Calculated properties

We ran rVV10 on triclinic Sb₂SeTe₂ (P1̄) and found that its calculated E_LUMO − E_HOMO is 0.000 eV. We ran r2SCAN on Ru substituting for Mg in orthorhombic magnesium tetraboride (MgB₄) (Pnma) (sublattice concentration 1/8) (remark: doubtful: the moment doesn't fit the electron count, so bands are partly filled on this k-mesh) and found that its calculated E_LUMO − E_HOMO is 0.000 eV. When orthorhombic TaPd₁₁Sn₄ (Ama2) (distant dopant pair) is calculated with HSE06, the calculated E_LUMO − E_HOMO is 0.000 eV. We ran HSE06 on a neutral Mn antisite on the Cu site (6-fold site) in rhombohedral MnCu₂TeO₆ (R3) (40-site supercell) (remark: doubtful) and found that its calculated E_LUMO − E_HOMO is 0.000 eV, its total magnetic moment per cell is 10 μB and its largest atomic spin magnetic moment is 3.312 μB. When Ru substituting for Cu in stannite Cu2CdGeSe4 (I-42m) (6.25% Ru) is calculated with PBEsol (remark: doubtful: the moment doesn't fit the electron count, so bands are partly filled on this k-mesh), the calculated E_LUMO − E_HOMO is 0.000 eV. We ran r2SCAN+D3(BJ)-ATM on Cl substituting for Se in BeAg2SnSe4 (I-4) (1 in 16) and found that its calculated E_LUMO − E_HOMO is 0.310 eV. When monoclinic Ba₂SnBi₂ (Cc) is calculated with HISS+SOC, the calculated E_LUMO − E_HOMO is 0.090 eV. We ran r2SCAN on a neutral Ag antisite on the Sb site in monoclinic RbNaAgSb (P2₁/m) (32-site supercell) and found that its calculated E_LUMO − E_HOMO is 0.000 eV.